Computed values

* intermetallic Hf2MnPt9 (#123), no spin: DFT-PBEsol density of states within about 0.4 eV of the Fermi level 1.060 states/eV per atom, energy relative to the ferromagnetic start 1977 meV per Mn atom
* intermetallic WZn12 (#204): DFT-PBEsol density of states within about 0.4 eV of the Fermi level 0.293 states/eV per atom
* Ga2Sn4BiAs (Aem2): DFT-r2SCAN density of states within about 0.4 eV of the Fermi level 0.121 states/eV per atom
* La6GeTe3S2 (#12), +2.4% uniaxial strain along [010]: DFT-HSE06 density of states within about 0.4 eV of the Fermi level 0.375 states/eV per atom, energy relative to the unstrained cell 4.036 meV/atom, uniaxial stress, positive in tension 1.719 GPa
* MnNi7 (R-3m): DFT-r2SCAN density of states within about 0.4 eV of the Fermi level 1.058 states/eV per atom, spin polarisation near the Fermi level -63.75 %, largest spin moment on one atom 3.818 μB
* intermetallic MoAu4 (#12), on the lattice of CrAu4: DFT-r2SCAN density of states within about 0.4 eV of the Fermi level 0.539 states/eV per atom, largest spin moment on one atom 2.134 μB
* silver chromium manganese selenide AgCr4MnSe8 (#216), -2.4% biaxial strain in the (001) plane, other dimensions held: DFT-PBEsol density of states within about 0.4 eV of the Fermi level 0.278 states/eV per atom, spin polarisation near the Fermi level 72.58 %, largest spin moment on one atom 3.907 μB, energy relative to the unstrained cell 13.69 meV/atom, mean in-plane stress, positive in tension -4.552 GPa
* PbSi7C3Ge5 (#160), at 12 GPa: r²SCAN+SOC density of states within about 0.4 eV of the Fermi level 0.103 states/eV per atom
* Si9C7 (P3m1), at 2 GPa: rSCAN density of states within about 0.4 eV of the Fermi level 0.190 states/eV per atom
* scandium arsenide Sc3As4 (#220), on the lattice of U3As4: BLYP density of states within about 0.4 eV of the Fermi level 0.714 states/eV per atom
* Zn2SbTi3O8 (#166), +2% biaxial strain in the (10-10) plane: GAM density of states within about 0.4 eV of the Fermi level 0.388 states/eV per atom
* vanadium tin oxide V3SnO8 (#3): rMS-RPBEl density of states within about 0.4 eV of the Fermi level 0.249 states/eV per atom, spin polarisation near the Fermi level 99.61 %, largest spin moment on one atom 1.163 μB
* intermetallic CuInSn (#42): DFT-r2SCAN density of states within about 0.4 eV of the Fermi level 0.333 states/eV per atom, energy relative to the P42/mmc order 1.631 meV/atom
* FeCaSrBaSe6 (#131): SOGGA density of states within about 0.4 eV of the Fermi level 0.801 states/eV per atom, spin polarisation near the Fermi level -37.00 %, largest spin moment on one atom 1.838 μB
* intermetallic Ti3Ru2Ir (#123): DFT-PBEsol density of states within about 0.4 eV of the Fermi level 0.768 states/eV per atom
* thorium rhodium arsenide ThRhAs (#215): AM05 density of states within about 0.4 eV of the Fermi level 0.944 states/eV per atom
* intermetallic Ni4AgPdSn8 (#12): HISS density of states within about 0.4 eV of the Fermi level 0.252 states/eV per atom
* Y3P2Bi (P-3m1), at 2 GPa: DFT-r2SCAN density of states within about 0.4 eV of the Fermi level 0.209 states/eV per atom
* Ca2In (Pnma), +2% biaxial strain in the (001) plane, other dimensions held: DFT-PBEsol density of states within about 0.4 eV of the Fermi level 0.806 states/eV per atom, energy relative to the unstrained cell 4.365 meV/atom, mean in-plane stress, positive in tension 1.335 GPa
* ordered Cs0.5Rb0.5CuSb0.5P0.5 (#164): DFT-PBEsol density of states within about 0.4 eV of the Fermi level 0.660 states/eV per atom
* intermetallic MgSc3Ru6Ni2 (#160): SOGGA11 density of states within about 0.4 eV of the Fermi level 0.894 states/eV per atom
* ordered Sn1.25Si0.75Pb (#156), +3% biaxial strain in the (11-20) plane, other dimensions held: DFT-r2SCAN density of states within about 0.4 eV of the Fermi level 0.232 states/eV per atom, mean in-plane stress, positive in tension 2.686 GPa
* P3Se3O2 (I4/mmm): rev-vdW-DF2 density of states within about 0.4 eV of the Fermi level 0.165 states/eV per atom
* VPt3Se4Te4 (P3m1), spins ferromagnetic: v2-sregTM density of states within about 0.4 eV of the Fermi level 0.421 states/eV per atom, spin polarisation near the Fermi level 39.03 %, largest spin moment on one atom 1.582 μB
* ordered Hf0.125Zr0.125Ti0.75N (#69): DFT-r2SCAN density of states within about 0.4 eV of the Fermi level 0.395 states/eV per atom
* hafnium zirconium niobium sulfide Hf2Zr2NbS10 (#156): MGGAC density of states within about 0.4 eV of the Fermi level 0.182 states/eV per atom
* Sc4CSeS2 (#2): SOGGA density of states within about 0.4 eV of the Fermi level 0.332 states/eV per atom
* scandium titanium lead nitride ScTiPbN (#187): r²SCAN+SOC density of states within about 0.4 eV of the Fermi level 0.539 states/eV per atom, energy relative to the P-3m1 order with 0% unlike pairs 15.57 meV/atom
* AgCuHgSnSe4 (Aem2): DFT-PBEsol density of states within about 0.4 eV of the Fermi level 0.293 states/eV per atom, energy relative to the I-4 order 48.02 meV/atom
* molybdenum titanium tin selenide MoTiSn2Se8 (#12): DFT-PBEsol density of states within about 0.4 eV of the Fermi level 0.507 states/eV per atom
* tungsten molybdenum iridium oxide WMo2IrO8 (#10): DFT-r2SCAN density of states within about 0.4 eV of the Fermi level 0.441 states/eV per atom
* titanium tin platinum selenide TiSn2Pt2Se10 (#12), at 1.5 GPa: DFT (LDA) density of states within about 0.4 eV of the Fermi level 0.237 states/eV per atom